wurtzite GaN (P63mc), P on N's site next to a vacancy of N, charge 0, spin 1/2, about Cs symmetry, nucleus: Ga with 4 N at 1.94 to 1.96 Å, 5.57 Å from the atom with the most spin, mean of 2 alike by hybrid DFT (HSE06) -> ⁶⁹Ga quadrupolar coupling constant C_Q 5.49 MHz, η_EFG 0.28, site spin magnetisation (Voronoi-cell integration) 0.005 electrons, s-projected spin magnetization within the atom's PAW sphere 0.002 electrons, net p-electron spin within the atom's projector augmented-wave sphere 0.002 electrons, d-orbital spin population in the atom's PAW sphere 0.001 electrons
K adatom on substrate-free graphene with a V_2 (divacancy) defect, at its adsorption site by r²SCAN+rVV10 -> electrons lost by K according to Bader charge analysis 0.89 e, Hirshfeld atomic spin moment, K 0.00 Bohr magnetons, total magnetisation 0 Bohr magnetons, nearest-neighbor K–C distance 2.92 Å
amorphous Ta2O5 with 4.7 OH/nm², reaction Hf(NMe2)4 → HfC8H24N4(H2)* (in which the surface's O-H bond parts, with what it took from the surface in brackets; Hf(NMe2)4 = tetrakis(dimethylamido)hafnium) at a full inhibitor layer of trimethoxy(propyl)silane (bound by Si(nPr)(OMe)3 + H* → SiC5H13O2* + CH4O; 1.6 per nm²), in-plane cell area 1.27 nm² by ωB97M-V//r²SCAN+rVV10 (remark: not checked against measurements; one patch of a glass that a learned potential made; the slab has a lower form) -> reaction energy from the separated reactants to the adsorbed products -1.24 eV
vacancy-compensated antipolar Pbca-ZrO2 (12.5 cation% Gd, 6.25 cation% Si, 3.12% of O sites vacant), zero stress, one Zr26Gd4Si2O62 special quasirandom structure (SQS) by HSE06 on r²SCAN+rVV10 geometries (remark: not checked against measurements; the polar phase is strongly distorted; 4f levels left out) -> highest occupied energy level vs. that of the polar Pca2_1 polymorph, aligned on the anions -0.06 eV, conduction-band offset relative to the polar Pca21 phase (anion-aligned) -0.18 eV
VSi2 (No. 180), free-standing 0.35 nm thick (10-10) film, 5-atomic-layer slab with two Si-terminated surfaces, each cleaved 0.64 Å above the underlying Si layer by PBEsol on rescaled r²SCAN geometries (remark: functionals differ widely on its moments) -> Fermi-level DOS per atom 0.550 states/(eV atom)
single N2 molecule in an interstitial position in amorphous 2:1 In-Ga oxide, at a site beside a void where it rests at charge 0 as an N2 molecule, with N bonded to Ga at 2.32 Å, and N bonded to In at 2.41 Å, Fermi level at the conduction band minimum, against N2 gas by HISS (remark: a learned potential made the glass; not checked against measurements; without dispersion; one site in one model) -> defect formation energy, q = 0 2.05 eV
NH3 on Si-terminated h-MoSi2(10-11) by r²SCAN+rVV10//rev-vdW-DF2 (remark: the same calculation in rev-vdW-DF2 missed its lab check on binding energies) -> ΔG_ads (harmonic approximation, 200 °C, 10 Pa) 0.10 eV, ΔG_ads (harmonic approximation, 300 °C, 10 Pa) 0.33 eV, ΔG_ads (harmonic approximation, 400 °C, 10 Pa) 0.56 eV
Ti–Hg pair (neutral atoms, isolated), pair energy minus the sum of the isolated-atom energies, lowest state found by scalar-relativistic ωB97M-V (remark: not checked against measurements) -> energy relative to the separated atoms at R = 0.3 Å 9867.9 eV, energy relative to the separated atoms at R = 0.35 Å 6607.7 eV, energy relative to the separated atoms at R = 0.4 Å 4528.9 eV, energy relative to the separated atoms at R = 0.45 Å 3192.6 eV, energy relative to the separated atoms at R = 0.5 Å 2318.0 eV, energy relative to the separated atoms at R = 0.6 Å 1296.1 eV
ZnO, C incorporated on the O sublattice, charge -1, spin 1/2, about C1 symmetry, nucleus: Zn with 1 C at 1.95 Å and 3 O at 1.99 to 2.03 Å, 1.95 Å from the atom with the most spin by r²SCAN on HSE06 geometries (remark: the isotropic part lacks core polarization) -> isotropic hyperfine coupling constant of ⁶⁷Zn 35.7 MHz, axial hyperfine parameter b(⁶⁷Zn) (where A∥ = a + 2b) 6.42 MHz
dissociation step *CH3OH → *CH3 + *OH on the (111) facet of Rh by rev-vdW-DF2 (remark: not checked against measurements) -> ΔE of reaction with adsorbates at infinite separation -0.21 eV
gaseous AlH2(OH2), name: aquadihydridoaluminium by PBE0-D3(BJ)//ωB97X-D3(BJ) (remark: not checked against measurements) -> vertical ionization energy 6.82 eV, adiabatic ionisation energy 5.71 eV, AEA (anion consists of loosely bound fragments) 0.88 eV, VDE (fragmented anion, loosely held together) 1.80 eV
cubic Y2O3 (No. 206), N in an interstitial position by DFT (r2SCAN) -> net atomic charge of N from Bader analysis, defect charge state +3 0.41 e, net atomic charge of N from Bader analysis, defect charge state +2 0.08 e, net atomic charge of N from Bader analysis, defect charge state 0 -0.73 e, net atomic charge of N from Bader analysis, defect charge state -1 -1.14 e